Compound	Symmetry	System	Method	Closest Co···Co contact [Å]	Closest Co···Si contact [Å]	Closest Si···Si contact [Å]
cubic CoSi	P213	random substitution of cobalt by silicon, 6% of Co sites, equivalent to 3.1 per 100 total lattice sites	GGA-PBEsol	2.59	2.21	2.36